Simulation summary

## Zn3Sb2P4 in P-43m
r2SCAN results
N(E) within ~0.4 eV of E_F: 0.211 states/eV per atom
G_VRH: 5.11 GPa
isotropic Young's modulus in the Voigt–Reuss–Hill (VRH) scheme: 14.90 GPa
C11: 80.00 GPa
C12: 49.05 GPa
C44: 1.88 GPa

## tetragonal Ag1 Au2 F8 Na1 in No. 97
LDA results
remark: doubtful: it includes the strain energy of another functional's geometry
ΔE_f: -1.55 eV per atom

## MnFe2Co in P3m1
PBEsol results
remark: without LO-TO splitting
ω_max(Γ): 331 cm-1

## rhombohedral Cd3 S1 Se2 in No. 146, arsenic atom occupying a sulfur lattice site (site 2 of 2), 1 out of 4
PBEsol results
substitutional energy: 2.15 eV